monoclinic Sb₃AsTa₄O₁₆ [P2] | MACE-MPA-0 (machine-learned potential) (remark: doubtful: the cell and its end members may not have kept one structure) | AsTaO₄–SbTaO₄ mixing energy (Pnna endmembers as reference): -0.135 meV atom⁻¹